First-principles data

## Cd2ZrO4 (P4322)
LDA results
remark: doubtful: it includes the strain energy of another functional's geometry
formation energy from the elements: -2.29 eV/atom

## MgRu2Al3 (P4/mmm, No. 123)
SevenNet-l3i5 (machine-learned potential) results
formation energy from the elements: -0.58 eV/atom

## La2Ru5Si4 (Fmmm, No. 69)
LDA results
remark: doubtful: it includes the strain energy of another functional's geometry
formation energy from the elements: -0.74 eV/atom

## Ru2PdNiSiGe3 (Cm, No. 8)
r2SCAN results
formation energy from the elements: -0.35 eV/atom

## CdInSbS (R3m, No. 160)
r2SCAN results
formation energy from the elements: -0.47 eV/atom

## LaLuO3 (P6_3/mmc, No. 194)
r2SCAN results
formation energy from the elements: -3.80 eV/atom

## 6R-CaSi2 (R-3m, No. 166)
mBEEF results
remark: doubtful: it includes the strain energy of another functional's geometry
formation energy from the elements: -0.38 eV/atom
experiment: formation enthalpy -151 kJ/mol

## Hf3ZrNi4Ga2BiSb (C2, No. 5)
PBEsol results
formation energy from the elements: -0.63 eV/atom